First-principles data

crystal	case	functional	remark	Gibbs free energy change from the separated reactants to the product complex at 25 °C [kJ mol⁻¹]
NH₃-assisted hydrolysis of the Si–Si bond in the silicon cluster model SiH(SiH₃)₂-SiH₃ in aqueous solution	3 further explicit waters, etchant at 1 mol/L, associative path	LC-ωPBE-D3(BJ)/SMD//B3LYP-D4	this method missed its lab check	-21.7